Relaxed structures from a DFT study of Be on Si's site at the C core of the basal 90° Shockley partial in SiC (P63mc)

They can include metastable forms and reference structures, such as a clean host or a free molecule. Learned potentials proposed many of the starting structures, and made any amorphous part.

The defect in the dipole's cell (BeC448Si447, charge +2), relaxed in r2SCAN:
896
Lattice="19.5527 -20.1928 -1.5565 17.7566 20.1928 1.5522 0 0 12.3107" pbc="T T T"
Si 9.013 -2.378 -0.166
C 8.898 -5.499 -0.063
C 17.577 -17.965 -0.011
Si 19.369 -17.339 -0.006
C 19.454 -15.448 -0.007
Si 15.94 -14.793 -0.009
Si 21.242 -14.821 -0.007
C 15.97 -12.905 -0.01
C 21.283 -12.92 -0.01
Si 14.207 -12.274 -0.011
Si 19.512 -12.287 -0.01
Si 24.853 -12.308 -0.016
C 14.205 -10.402 -0.012
C 19.521 -10.395 -0.01
C 24.865 -10.397 -0.012
Si 12.431 -9.792 -0.014
Si 17.744 -9.766 -0.011
Si 23.084 -9.755 -0.01
Si 28.434 -9.762 -0.014
C 12.413 -7.917 -0.02
C 17.722 -7.873 -0.011
C 23.077 -7.844 -0.009
C 28.443 -7.832 -0.008
Si 8.886 -7.354 -0.035
Si 14.174 -7.287 -0.012
Si 19.491 -7.241 -0.01
Si 24.858 -7.201 -0.008
Si 30.235 -7.209 -0.016
C 14.132 -5.408 -0.008
C 19.437 -5.35 -0.009
C 24.83 -5.286 -0.004
C 30.261 -5.289 -0.02
Si 10.654 -4.898 -0.016
Si 5.414 -4.809 -0.022
Si 15.877 -4.751 -0.008
Si 21.202 -4.707 -0.01
Si 32.082 -4.693 -0.011
Si 26.619 -4.624 0.029
C 10.673 -3.061 -0.007
C 5.503 -2.918 -0.021
C 15.77 -2.857 -0.001
C 21.086 -2.81 -0.012
C 32.163 -2.784 -0.015
Si 13.985 -2.262 0.007
Si 3.794 -2.237 0.011
Si 19.265 -2.198 -0.008
Si 24.648 -2.123 0.011
Si 30.376 -2.115 -0.028
C 13.718 -0.375 0.012
C 19.051 -0.313 -0.005
C 36.007 -0.303 -0.003
C 26.566 -2.685 0.086
C 4.067 -0.344 0.073
Si 11.901 0.209 0.118
Si 5.934 0.255 0.121
Si 27.183 0.545 0.352
C 8.094 -3.01 1.363
Si 25.067 0.538 1.418
C 20.23 -17.979 1.536
Si 22.037 -17.358 1.541
C 22.118 -15.464 1.534
C 16.805 -15.432 1.529
Si 18.584 -14.806 1.53
Si 23.918 -14.846 1.528
C 13.325 -12.883 1.528
C 18.623 -12.912 1.529
C 23.953 -12.937 1.526
Si 16.857 -12.281 1.528
Si 22.178 -12.293 1.529
C 11.55 -10.41 1.526
C 16.861 -10.398 1.527
C 22.191 -10.393 1.529
C 27.54 -10.408 1.525
Si 9.774 -9.807 1.523
Si 15.086 -9.778 1.527
Si 20.409 -9.761 1.529
Si 25.76 -9.755 1.527
C 9.767 -7.941 1.511
C 15.065 -7.895 1.525
C 20.392 -7.861 1.529
C 25.762 -7.832 1.53
Si 11.533 -7.33 1.526
Si 16.827 -7.258 1.528
Si 22.168 -7.226 1.53
Si 27.549 -7.191 1.535
C 11.512 -5.468 1.531
C 6.266 -5.445 1.514
C 16.774 -5.372 1.53
C 22.12 -5.33 1.53
C 27.557 -5.269 1.546
Si 8.041 -4.874 1.458
Si 13.244 -4.791 1.531
Si 18.528 -4.727 1.53
Si 23.892 -4.679 1.533
Si 29.384 -4.661 1.533
C 2.895 -2.867 1.541
C 13.16 -2.899 1.543
C 18.411 -2.832 1.531
C 23.778 -2.781 1.533
C 29.453 -2.76 1.533
Si 6.388 -2.361 1.519
Si 11.386 -2.308 1.542
Si 16.608 -2.219 1.538
Si 21.939 -2.177 1.531
Si 33.116 -2.177 1.529
C 16.372 -0.333 1.546
C 21.695 -0.293 1.527
C 33.353 -0.282 1.506
Si 19.89 0.33 1.535
Si 35.161 0.339 1.528
Si 29.929 0.402 1.518
C 8.929 2.118 1.482
C 14.372 2.171 1.543
C 19.724 2.221 1.538
Si 10.709 2.743 1.523
Si 16.148 2.82 1.541
Si 21.466 2.869 1.538
Si 31.86 2.898 1.544
C 5.247 4.7 1.542
C 10.686 4.653 1.531
C 16.063 4.709 1.54
C 21.395 4.751 1.543
C 31.92 4.781 1.544
Si 7.056 5.312 1.517
Si 12.464 5.311 1.539
Si 17.835 5.355 1.541
Si 23.144 5.407 1.549
Si 28.426 5.462 1.547
C 7.077 7.232 1.53
C 12.443 7.223 1.54
C 17.797 7.25 1.542
C 23.119 7.285 1.546
C 28.426 7.324 1.542
Si 10.655 7.853 1.538
Si 16.011 7.868 1.542
Si 21.341 7.89 1.543
Si 26.651 7.918 1.547
C 10.658 9.771 1.542
C 16.007 9.764 1.543
C 21.331 9.769 1.541
C 26.645 9.779 1.537
Si 14.23 10.401 1.544
Si 19.559 10.397 1.543
Si 24.868 10.386 1.539
C 14.253 12.309 1.547
C 19.576 12.289 1.544
C 24.87 12.256 1.534
Si 16.042 12.929 1.547
Si 21.35 12.901 1.542
C 16.098 14.825 1.549
C 21.396 14.785 1.543
Si 17.893 15.45 1.55
Si 27.658 -2.103 1.6
C 11.037 -0.454 1.595
C 1.349 -0.315 1.552
Si 3.155 0.308 1.568
Si 14.543 0.282 1.572
C 3.351 2.197 1.556
C 30.083 2.29 1.556
C 24.915 2.384 1.55
Si 5.176 2.804 1.555
Si 26.663 2.998 1.598
C 26.665 4.848 1.571
C 18.007 17.348 1.556
Si 16.256 17.994 1.554
C 28.154 -0.242 1.716
Be 9.407 0.41 1.669
C 6.803 -0.524 1.783
C 8.181 -0.555 2.572
Si 8.816 -2.356 2.923
Si 8.884 -7.342 3.045
C 8.881 -5.479 3.021
Si 24.682 -2.125 3.043
C 30.8 -0.25 3.017
C 24.409 -0.24 3.002
Si 22.547 0.363 3.048
Si 7.936 2.755 2.988
C 7.946 4.665 3.047
C 17.573 -17.964 3.068
Si 19.366 -17.339 3.072
C 19.451 -15.448 3.07
Si 15.95 -14.781 3.069
Si 21.24 -14.82 3.07
C 15.977 -12.898 3.068
C 21.282 -12.919 3.068
Si 14.209 -12.277 3.068
Si 19.511 -12.287 3.068
Si 24.853 -12.307 3.063
C 14.208 -10.405 3.066
C 19.521 -10.395 3.068
C 24.866 -10.396 3.066
Si 12.434 -9.797 3.064
Si 17.743 -9.767 3.067
Si 23.084 -9.755 3.068
Si 28.433 -9.761 3.067
C 12.421 -7.928 3.059
C 17.721 -7.874 3.067
C 23.077 -7.844 3.068
C 28.443 -7.831 3.075
Si 14.176 -7.287 3.063
Si 19.49 -7.242 3.068
Si 24.859 -7.202 3.069
Si 30.236 -7.209 3.076
C 14.136 -5.409 3.063
C 19.436 -5.352 3.069
C 24.832 -5.289 3.069
C 30.263 -5.29 3.084
Si 5.414 -4.815 3.064
Si 10.622 -4.84 3.054
Si 15.877 -4.749 3.069
Si 21.2 -4.709 3.069
Si 32.088 -4.7 3.075
Si 26.622 -4.627 3.074
C 5.507 -2.929 3.068
C 10.573 -2.949 3.067
C 15.769 -2.854 3.074
C 21.081 -2.815 3.069
C 32.18 -2.801 3.079
C 26.573 -2.689 3.074
Si 13.979 -2.252 3.082
Si 3.79 -2.244 3.078
Si 19.263 -2.2 3.071
Si 30.408 -2.121 3.071
C 13.679 -0.371 3.127
C 3.987 -0.345 3.105
C 19.043 -0.315 3.067
C 36.001 -0.302 3.077
Si 0.505 0.324 3.094
Si 17.238 0.312 3.076
Si 32.56 0.367 3.056
C 6.065 2.147 3.081
C 11.65 2.11 3.081
C 17.067 2.203 3.076
C 22.354 2.248 3.079
C 32.707 2.256 3.078
C 27.526 2.376 3.145
Si 13.443 2.779 3.084
Si 18.822 2.844 3.075
Si 24.068 2.934 3.1
Si 34.486 2.874 3.079
Si 29.278 3.002 3.09
C 13.373 4.677 3.079
C 18.739 4.73 3.078
C 24.03 4.802 3.098
C 29.299 4.85 3.082
Si 9.756 5.284 3.067
Si 15.154 5.333 3.08
Si 20.498 5.376 3.08
Si 25.781 5.449 3.105
Si 31.07 5.438 3.082
C 9.758 7.21 3.077
C 15.121 7.237 3.081
C 20.463 7.264 3.081
C 25.77 7.313 3.089
Si 7.977 7.865 3.074
Si 13.332 7.859 3.081
Si 18.682 7.879 3.08
Si 23.993 7.906 3.084
Si 29.311 7.92 3.082
C 13.332 9.766 3.083
C 18.673 9.766 3.081
C 23.985 9.773 3.078
Si 11.554 10.418 3.082
Si 16.899 10.399 3.082
Si 22.212 10.393 3.08
C 11.569 12.343 3.086
C 16.921 12.298 3.084
C 22.221 12.276 3.08
Si 13.368 12.949 3.085
Si 18.702 12.919 3.084
Si 23.994 12.872 3.073
C 18.757 14.81 3.086
C 13.413 14.852 3.086
Si 20.542 15.429 3.084
Si 15.223 15.466 3.088
C 15.328 17.367 3.09
Si 18.914 17.98 3.095
Si 11.787 0.205 3.165
Si 5.773 0.271 3.16
Si 27.863 0.57 3.429
Si 8.328 0.255 4.352
C 8.055 -3.011 4.504
Si 29.981 0.542 4.488
C 8.786 2.101 4.524
C 20.229 -17.978 4.611
Si 22.034 -17.356 4.616
C 22.118 -15.463 4.609
C 16.803 -15.434 4.608
Si 18.584 -14.808 4.61
Si 23.916 -14.844 4.605
C 13.322 -12.889 4.607
C 18.623 -12.913 4.608
C 23.952 -12.936 4.603
Si 16.857 -12.281 4.608
Si 22.177 -12.293 4.606
C 11.55 -10.411 4.603
C 16.861 -10.398 4.607
C 22.191 -10.393 4.606
C 27.539 -10.408 4.603
Si 9.774 -9.809 4.598
Si 15.086 -9.776 4.605
Si 20.41 -9.761 4.607
Si 25.76 -9.754 4.606
C 9.768 -7.945 4.583
C 15.065 -7.892 4.603
C 20.394 -7.859 4.607
C 25.761 -7.83 4.609
Si 11.532 -7.328 4.589
Si 16.827 -7.258 4.605
Si 22.171 -7.224 4.607
Si 27.545 -7.182 4.614
C 6.259 -5.461 4.596
C 11.512 -5.463 4.583
C 16.774 -5.372 4.607
C 22.127 -5.324 4.608
C 27.535 -5.245 4.624
Si 8.021 -4.873 4.559
Si 13.253 -4.803 4.602
Si 18.528 -4.727 4.608
Si 23.904 -4.672 4.607
Si 29.339 -4.611 4.61
C 2.896 -2.862 4.619
C 13.184 -2.921 4.611
C 18.412 -2.834 4.609
C 23.812 -2.766 4.598
C 29.336 -2.633 4.606
Si 11.42 -2.37 4.626
Si 6.377 -2.297 4.614
Si 16.613 -2.218 4.611
Si 21.951 -2.175 4.601
Si 33.128 -2.177 4.61
C 1.363 -0.316 4.64
C 16.4 -0.332 4.614
C 21.698 -0.293 4.58
C 33.356 -0.283 4.607
Si 14.588 0.287 4.626
Si 19.889 0.33 4.598
Si 35.16 0.339 4.618
Si 25.115 0.394 4.594
C 3.365 2.191 4.64
C 14.394 2.178 4.615
C 19.72 2.22 4.613
C 24.958 2.287 4.629
C 30.136 2.388 4.622
Si 10.682 2.692 4.599
Si 5.195 2.794 4.639
Si 16.159 2.825 4.615
Si 21.46 2.869 4.615
Si 31.893 2.939 4.619
C 10.653 4.621 4.612
C 5.253 4.694 4.625
C 16.07 4.713 4.617
C 21.393 4.752 4.619
C 26.662 4.835 4.646
C 31.939 4.808 4.62
Si 7.059 5.311 4.6
Si 12.451 5.297 4.615
Si 17.839 5.357 4.618
Si 23.139 5.419 4.625
Si 28.425 5.451 4.63
C 7.078 7.231 4.612
C 12.435 7.216 4.618
C 17.799 7.252 4.619
C 23.115 7.292 4.623
C 28.426 7.317 4.623
Si 10.653 7.856 4.615
Si 16.013 7.87 4.619
Si 21.339 7.892 4.62
Si 26.651 7.916 4.625
C 10.658 9.773 4.62
C 16.008 9.765 4.62
C 21.329 9.769 4.619
C 26.644 9.776 4.615
Si 14.23 10.404 4.621
Si 19.557 10.398 4.62
Si 24.869 10.386 4.616
C 14.252 12.312 4.623
C 19.574 12.289 4.622
C 24.869 12.257 4.611
Si 16.042 12.93 4.623
Si 21.349 12.9 4.62
C 16.098 14.826 4.625
C 21.394 14.784 4.621
Si 17.894 15.451 4.626
C 18.006 17.351 4.632
Si 16.254 17.994 4.63
Si 27.385 -2.074 4.667
C 6.584 -0.395 4.706
Si 3.18 0.303 4.667
Si 26.666 2.979 4.671
C 11.019 -0.539 4.826
C 26.894 -0.234 4.78
C 9.488 -0.555 5.51
Si 8.978 -2.388 5.97
C 17.577 -17.965 6.144
Si 19.369 -17.34 6.15
C 19.454 -15.449 6.148
Si 15.94 -14.793 6.146
Si 21.242 -14.821 6.149
C 15.97 -12.905 6.145
C 21.283 -12.92 6.146
Si 14.207 -12.275 6.144
Si 19.512 -12.287 6.146
Si 24.852 -12.309 6.142
C 14.206 -10.403 6.143
C 19.521 -10.395 6.145
C 24.866 -10.398 6.144
Si 12.431 -9.793 6.141
Si 17.744 -9.766 6.145
Si 23.084 -9.756 6.145
Si 28.434 -9.762 6.142
C 12.415 -7.92 6.135
C 17.722 -7.873 6.144
C 23.077 -7.844 6.146
C 28.443 -7.832 6.148
Si 8.885 -7.356 6.12
Si 14.175 -7.286 6.141
Si 19.492 -7.242 6.145
Si 24.858 -7.2 6.148
Si 30.236 -7.209 6.14
C 8.893 -5.506 6.093
C 14.135 -5.409 6.144
C 19.438 -5.351 6.146
C 30.261 -5.289 6.135
Si 10.648 -4.892 6.133
Si 5.407 -4.815 6.133
Si 15.879 -4.751 6.146
Si 21.203 -4.708 6.145
Si 32.083 -4.693 6.144
C 10.654 -3.059 6.144
C 5.488 -2.928 6.134
C 21.088 -2.811 6.142
C 32.163 -2.784 6.14
Si 19.267 -2.199 6.146
Si 30.376 -2.115 6.128
C 19.056 -0.313 6.147
C 24.249 -0.26 6.104
C 30.643 -0.22 6.082
Si 22.49 0.356 6.13
Si 32.503 0.374 6.127
C 11.689 2.121 6.137
Si 7.946 2.741 6.107
Si 13.467 2.797 6.147
C 7.955 4.654 6.137
Si 9.758 5.289 6.146
C 24.83 -5.286 6.152
Si 26.619 -4.624 6.185
C 15.778 -2.858 6.151
C 26.566 -2.685 6.242
Si 13.996 -2.256 6.151
Si 3.787 -2.238 6.166
Si 24.647 -2.123 6.166
C 13.786 -0.368 6.172
C 4.048 -0.344 6.229
C 36.009 -0.304 6.151
Si 11.996 0.23 6.204
Si 0.5 0.324 6.169
Si 17.242 0.312 6.156
C 6.095 2.146 6.195
C 17.067 2.203 6.156
C 22.346 2.248 6.151
C 32.697 2.257 6.156
C 27.514 2.356 6.222
Si 18.824 2.843 6.155
Si 24.064 2.937 6.151
Si 34.482 2.87 6.16
Si 29.269 2.954 6.176
C 13.382 4.688 6.154
C 18.74 4.729 6.157
C 24.028 4.803 6.158
C 29.293 4.822 6.168
Si 15.16 5.34 6.154
Si 20.499 5.375 6.159
Si 25.781 5.446 6.178
Si 31.064 5.428 6.16
C 9.758 7.213 6.154
C 15.124 7.24 6.157
C 20.463 7.263 6.159
C 25.769 7.311 6.166
Si 7.977 7.867 6.152
Si 13.335 7.86 6.155
Si 18.682 7.879 6.159
Si 23.993 7.905 6.162
Si 29.311 7.921 6.159
C 13.334 9.765 6.158
C 18.673 9.766 6.159
C 23.984 9.772 6.156
Si 11.556 10.414 6.16
Si 16.899 10.399 6.16
Si 22.211 10.391 6.158
C 11.575 12.332 6.164
C 16.92 12.299 6.162
C 22.218 12.271 6.157
Si 13.37 12.947 6.164
Si 18.701 12.919 6.161
Si 23.991 12.864 6.152
C 13.419 14.848 6.167
C 18.756 14.811 6.164
Si 20.541 15.431 6.162
Si 15.227 15.465 6.166
C 15.335 17.365 6.17
Si 18.915 17.98 6.174
Si 5.912 0.253 6.29
Si 27.181 0.545 6.509
Si 9.414 0.218 7.333
C 8.07 -3.028 7.513
Si 8.031 -4.88 7.609
Si 25.067 0.537 7.571
C 8.973 2.103 7.576
C 20.23 -17.98 7.692
Si 22.038 -17.359 7.697
C 22.119 -15.465 7.69
C 16.805 -15.432 7.684
Si 18.584 -14.806 7.685
Si 23.918 -14.849 7.685
C 13.325 -12.883 7.684
C 18.623 -12.912 7.684
C 23.953 -12.939 7.682
Si 16.857 -12.281 7.683
Si 22.178 -12.294 7.684
C 11.55 -10.41 7.681
C 16.861 -10.398 7.682
C 22.191 -10.394 7.684
C 27.54 -10.409 7.681
Si 9.774 -9.807 7.678
Si 15.087 -9.778 7.682
Si 20.409 -9.762 7.684
Si 25.761 -9.756 7.683
C 9.767 -7.942 7.666
C 15.066 -7.895 7.679
C 20.392 -7.861 7.685
C 25.763 -7.832 7.686
Si 11.534 -7.331 7.678
Si 16.828 -7.258 7.683
Si 22.168 -7.227 7.685
Si 27.549 -7.191 7.691
C 6.259 -5.454 7.67
C 11.515 -5.469 7.678
C 16.776 -5.372 7.684
C 22.12 -5.33 7.686
C 27.557 -5.269 7.701
Si 13.249 -4.793 7.679
Si 18.53 -4.727 7.685
Si 23.892 -4.679 7.688
Si 29.384 -4.661 7.688
C 2.892 -2.87 7.699
C 13.175 -2.9 7.689
C 18.417 -2.833 7.686
C 23.778 -2.781 7.689
C 29.453 -2.76 7.688
Si 6.367 -2.362 7.675
Si 11.408 -2.317 7.669
Si 16.617 -2.218 7.69
Si 21.938 -2.177 7.686
Si 33.117 -2.177 7.684
C 11.157 -0.426 7.723
C 1.344 -0.316 7.71
C 16.398 -0.332 7.705
C 21.694 -0.293 7.683
C 33.354 -0.282 7.662
Si 3.147 0.306 7.727
Si 14.586 0.287 7.72
Si 19.89 0.33 7.692
Si 35.162 0.338 7.684
Si 29.929 0.402 7.674
C 3.353 2.195 7.714
C 14.385 2.178 7.698
C 19.724 2.221 7.694
C 30.083 2.29 7.712
C 24.914 2.384 7.706
Si 5.178 2.803 7.709
Si 10.757 2.768 7.664
Si 16.157 2.824 7.696
Si 21.466 2.869 7.694
Si 31.86 2.898 7.699
C 5.248 4.699 7.7
C 10.689 4.664 7.686
C 16.068 4.713 7.695
C 21.395 4.751 7.699
C 26.665 4.848 7.726
C 31.92 4.78 7.699
Si 7.055 5.311 7.675
Si 12.472 5.32 7.692
Si 17.838 5.357 7.696
Si 23.144 5.407 7.705
Si 28.426 5.461 7.703
C 7.078 7.229 7.69
C 12.444 7.228 7.696
C 17.798 7.251 7.697
C 23.119 7.284 7.701
C 28.426 7.323 7.698
Si 10.655 7.855 7.695
Si 16.013 7.871 7.697
Si 21.341 7.889 7.699
Si 26.651 7.918 7.702
C 10.658 9.772 7.699
C 16.008 9.765 7.699
C 21.329 9.767 7.697
C 26.644 9.778 7.693
Si 14.23 10.402 7.699
Si 19.558 10.396 7.698
Si 24.868 10.384 7.694
C 14.253 12.309 7.702
C 19.573 12.288 7.7
C 24.867 12.252 7.689
Si 16.042 12.929 7.702
Si 21.347 12.898 7.697
C 16.098 14.825 7.705
C 21.39 14.782 7.698
Si 17.894 15.449 7.705
C 18.008 17.348 7.711
Si 16.257 17.993 7.708
Si 27.658 -2.103 7.756
Si 26.662 2.998 7.753
C 6.727 -0.524 7.902
C 28.155 -0.242 7.872
C 8.24 -0.514 8.557
Si 8.816 -2.349 9.041
Si 7.944 2.721 9.138
C 17.573 -17.964 9.223
Si 19.365 -17.338 9.228
C 19.451 -15.447 9.225
Si 15.95 -14.78 9.224
Si 21.24 -14.82 9.226
C 15.976 -12.898 9.223
C 21.281 -12.92 9.223
Si 14.209 -12.276 9.224
Si 19.511 -12.287 9.224
Si 24.855 -12.312 9.218
C 14.208 -10.404 9.222
C 19.521 -10.395 9.223
C 24.868 -10.4 9.222
Si 12.434 -9.796 9.219
Si 17.743 -9.767 9.223
Si 23.085 -9.757 9.223
Si 28.434 -9.762 9.222
C 12.421 -7.927 9.213
C 17.721 -7.874 9.223
C 23.077 -7.845 9.224
C 28.443 -7.832 9.23
Si 8.884 -7.341 9.199
Si 14.178 -7.289 9.216
Si 19.49 -7.242 9.224
Si 24.859 -7.202 9.224
Si 30.236 -7.209 9.232
C 8.883 -5.474 9.174
C 14.139 -5.41 9.214
C 19.436 -5.352 9.225
C 24.832 -5.289 9.224
C 30.263 -5.29 9.239
Si 5.413 -4.817 9.219
Si 10.626 -4.842 9.193
Si 15.881 -4.749 9.222
Si 21.2 -4.709 9.225
Si 32.088 -4.7 9.23
Si 26.622 -4.626 9.23
C 5.504 -2.937 9.23
C 10.586 -2.944 9.198
C 15.777 -2.854 9.226
C 21.082 -2.815 9.225
C 32.18 -2.801 9.235
C 26.572 -2.689 9.23
Si 13.994 -2.251 9.224
Si 3.786 -2.249 9.238
Si 19.264 -2.2 9.228
Si 24.682 -2.125 9.199
Si 30.408 -2.121 9.226
C 19.046 -0.315 9.228
C 30.8 -0.25 9.173
C 36 -0.302 9.233
C 24.409 -0.239 9.157
Si 17.242 0.312 9.239
Si 22.547 0.363 9.204
Si 32.561 0.367 9.212
C 6.073 2.127 9.233
C 11.668 2.124 9.232
C 17.068 2.203 9.235
C 22.354 2.248 9.234
C 32.707 2.256 9.234
Si 13.461 2.79 9.238
Si 18.824 2.845 9.232
Si 34.486 2.874 9.234
Si 29.278 3.002 9.245
C 7.957 4.636 9.195
C 13.378 4.683 9.233
C 18.74 4.73 9.235
C 29.299 4.85 9.238
Si 9.761 5.28 9.223
Si 15.159 5.337 9.235
Si 20.498 5.376 9.237
Si 31.07 5.438 9.237
C 9.758 7.206 9.233
C 15.122 7.239 9.236
C 20.463 7.264 9.237
C 25.77 7.313 9.245
Si 7.978 7.863 9.231
Si 13.333 7.86 9.237
Si 18.682 7.879 9.236
Si 23.993 7.906 9.24
Si 29.311 7.92 9.237
C 13.333 9.767 9.239
C 18.673 9.766 9.237
C 23.984 9.772 9.235
Si 11.554 10.418 9.238
Si 16.899 10.399 9.238
Si 22.211 10.392 9.236
C 11.57 12.343 9.241
C 16.92 12.298 9.24
C 22.219 12.272 9.235
Si 13.368 12.949 9.24
Si 18.701 12.918 9.24
Si 23.991 12.868 9.227
C 18.756 14.809 9.243
C 13.413 14.852 9.241
Si 20.54 15.427 9.24
Si 15.224 15.466 9.243
C 15.329 17.367 9.245
C 3.972 -0.35 9.272
C 13.715 -0.367 9.271
Si 5.754 0.24 9.3
Si 11.875 0.237 9.271
Si 0.504 0.323 9.252
C 27.526 2.376 9.3
Si 24.068 2.934 9.255
C 24.03 4.802 9.254
Si 25.781 5.449 9.26
Si 18.912 17.979 9.252
Si 27.863 0.57 9.583
Si 8.314 0.236 10.332
Si 29.982 0.542 10.644
C 9.768 -7.942 10.738
Si 11.532 -7.327 10.743
C 11.513 -5.457 10.734
Si 8.039 -4.862 10.714
C 8.082 -2.974 10.653
C 21.699 -0.293 10.738
Si 25.115 0.394 10.748
C 8.806 2.06 10.691
C 20.229 -17.977 10.765
Si 22.035 -17.355 10.771
C 22.118 -15.463 10.763
C 16.803 -15.434 10.763
Si 18.583 -14.807 10.765
Si 23.917 -14.847 10.759
C 13.322 -12.889 10.763
C 18.623 -12.913 10.763
C 23.953 -12.938 10.757
Si 16.857 -12.28 10.763
Si 22.178 -12.294 10.761
C 11.55 -10.409 10.758
C 16.86 -10.398 10.762
C 22.191 -10.394 10.762
C 27.539 -10.411 10.757
Si 9.775 -9.808 10.753
Si 15.086 -9.776 10.76
Si 20.41 -9.761 10.762
Si 25.761 -9.755 10.761
C 15.064 -7.892 10.759
C 20.394 -7.86 10.762
C 25.761 -7.831 10.764
Si 16.826 -7.258 10.761
Si 22.171 -7.224 10.763
Si 27.545 -7.183 10.769
C 6.271 -5.448 10.752
C 16.773 -5.371 10.763
C 22.126 -5.325 10.763
C 27.535 -5.245 10.78
Si 13.262 -4.815 10.755
Si 18.528 -4.727 10.764
Si 23.904 -4.672 10.762
Si 29.339 -4.612 10.765
C 2.896 -2.863 10.779
C 13.207 -2.929 10.758
C 18.41 -2.833 10.767
C 23.812 -2.766 10.754
C 29.336 -2.633 10.761
Si 11.452 -2.443 10.773
Si 6.385 -2.295 10.763
Si 16.61 -2.218 10.77
Si 21.95 -2.175 10.758
Si 33.127 -2.177 10.765
Si 27.385 -2.075 10.823
C 11.011 -0.569 10.849
C 6.621 -0.402 10.848
C 1.361 -0.316 10.801
C 16.391 -0.333 10.779
C 33.356 -0.283 10.763
Si 3.178 0.302 10.827
Si 14.577 0.287 10.79
Si 19.89 0.33 10.758
Si 35.159 0.339 10.774
C 3.368 2.189 10.796
C 14.392 2.177 10.775
C 19.72 2.22 10.77
C 24.958 2.287 10.785
C 30.136 2.388 10.777
Si 10.687 2.685 10.75
Si 5.201 2.784 10.794
Si 16.159 2.824 10.773
Si 21.46 2.869 10.771
Si 31.893 2.939 10.775
Si 26.666 2.979 10.826
C 10.654 4.612 10.767
C 5.256 4.685 10.779
C 16.069 4.712 10.773
C 21.393 4.752 10.775
C 26.662 4.835 10.802
C 31.938 4.808 10.775
Si 7.064 5.291 10.758
Si 12.452 5.294 10.771
Si 17.838 5.357 10.774
Si 23.139 5.419 10.781
Si 28.426 5.451 10.786
C 7.08 7.219 10.765
C 12.435 7.212 10.773
C 17.799 7.251 10.775
C 23.115 7.292 10.779
C 28.426 7.317 10.778
Si 10.652 7.853 10.772
Si 16.013 7.869 10.775
Si 21.339 7.893 10.777
Si 26.651 7.917 10.781
C 10.658 9.771 10.775
C 16.007 9.765 10.777
C 21.329 9.77 10.775
C 26.644 9.777 10.771
Si 14.23 10.403 10.777
Si 19.557 10.397 10.776
Si 24.869 10.386 10.772
C 14.252 12.311 10.779
C 19.574 12.288 10.778
C 24.87 12.258 10.766
Si 16.042 12.93 10.779
Si 21.348 12.899 10.775
C 16.097 14.826 10.781
C 21.393 14.782 10.778
Si 17.893 15.451 10.782
C 18.006 17.35 10.789
Si 16.254 17.994 10.787
C 26.894 -0.235 10.934
C 9.638 -0.699 11.202
C 30.642 -0.22 12.237
C 24.252 -0.26 12.26
Si 0.498 0.325 12.326
Si 17.234 0.311 12.316
Si 22.492 0.357 12.286
Si 32.502 0.374 12.283
C 11.663 2.09 12.289
C 17.065 2.202 12.314
C 22.347 2.248 12.306
C 32.697 2.257 12.312
Si 7.959 2.7 12.301
Si 13.454 2.781 12.303
Si 18.823 2.842 12.312
Si 24.065 2.938 12.307
Si 34.482 2.871 12.315
Si 29.269 2.954 12.331
C 7.957 4.635 12.29
C 13.372 4.676 12.31
C 18.739 4.729 12.313
C 24.028 4.803 12.313
C 29.293 4.822 12.323
Si 9.756 5.278 12.305
Si 15.155 5.333 12.311
Si 20.498 5.375 12.315
Si 25.781 5.447 12.334
Si 31.064 5.428 12.316
C 9.758 7.207 12.309
C 15.121 7.235 12.312
C 20.463 7.263 12.315
C 25.77 7.312 12.321
Si 7.978 7.862 12.306
Si 13.333 7.858 12.312
Si 18.682 7.879 12.315
Si 23.993 7.906 12.317
Si 29.311 7.921 12.315
C 13.334 9.763 12.314
C 18.673 9.766 12.315
C 23.985 9.773 12.312
Si 11.556 10.413 12.315
Si 16.899 10.399 12.316
Si 22.213 10.393 12.313
C 11.575 12.331 12.319
C 16.92 12.298 12.318
C 22.223 12.276 12.313
Si 13.37 12.946 12.32
Si 18.701 12.919 12.317
Si 23.997 12.87 12.307
C 13.418 14.848 12.323
C 18.757 14.811 12.32
Si 20.542 15.43 12.319
Si 15.226 15.465 12.322
C 15.335 17.365 12.326
Si 18.914 17.98 12.332
C 6.097 2.136 12.354
C 27.514 2.356 12.377
